DFT results

Task: estimate the r²SCAN result for tetragonal Co2 Y1 (#141).
Answer: anisotropy field μ0H_A (self-consistent r2SCAN) 2.7 T, self-consistent r2SCAN magnetic hardness parameter 1.66, theoretical maximum BH product from self-consistent r2SCAN calculations 48 kJ/m³ and r²SCAN-calculated μ_0M_s 0.49 T